LDA run on TiMoRu (P4/nmm) finished: average DOS within approximately ±0.2 eV of the Fermi level = 0.749 states/eV per atom
r2SCAN+SOC run on BaZnGaSi2 (I-4m2) finished: average DOS within approximately ±0.2 eV of the Fermi level = 0.189 states/eV per atom